Computed values

According to HSE, SrAl2SiSn (space group P3m1) has a calculated energy gap of 0.0 eV. At the PBEsol+D3(BJ) level, Au3SF2 (space group Immm) (+2.4% uniaxial strain along [100]) shows a calculated energy gap of 0.0 eV. At the DD-r²SCANH level, Ga2AlBN4 (space group P-42m) (-0.75% biaxial strain in the (001) plane) shows a calculated energy gap of 4.8 eV. At the r²SCAN level, TaMoW3 (space group I4mm) shows a calculated energy gap of 0.0 eV. At the HSE level, ordered Rb0.5K1.5TlI3 (space group C2) shows a calculated energy gap of 4.1 eV. At the B3LYP level, SnHgS2 (space group P3m1) (+0.5% uniaxial strain along [11-20]) shows a calculated energy gap of 1.2 eV. At the HSE level, FeSi-type PdGa shows a calculated energy gap of 0.0 eV. According to rVV10, PbSnS2 (space group P63mc) (remark: doubtful: it relaxed to a cell whose proportions differ from the given one's by over 8%) has a calculated energy gap of 0.6 eV. Measurements on PbSnS2 (Pnma) find an optical gap of 1.05 eV. According to HSE, Cu3ZnGa2 (space group P4/mmm) has a calculated energy gap of 0.0 eV. At the HSE level, Ge4C (space group R3m) (+2% biaxial strain in the (0001) plane) shows a calculated energy gap of 0.0 eV. According to r²SCAN, BaNi (space group P63/mmc) (on the lattice of BaPt) has a calculated energy gap of 0.0 eV. At the GW (G₀W₀@PBE) level, chalcopyrite-type LiPN2 shows a calculated energy gap of 5.3 eV. At the HSE level, Zr3IrGa5 (space group P-62m) shows a calculated energy gap of 0.0 eV. At the r²SCAN level, Al4NSb3 (space group I-42m) (+3% uniaxial strain along [110]) shows a calculated energy gap of 0.2 eV. According to evGW0@r²SCAN, BiN2F5 (space group Immm) (+1.2% shear strain between [010] and [100]) has a calculated energy gap of 7.0 eV. According to r²SCAN+D3(BJ)-ATM, ordered Cs1.5Li1.5P (space group R-3m) has a calculated energy gap of 1.9 eV.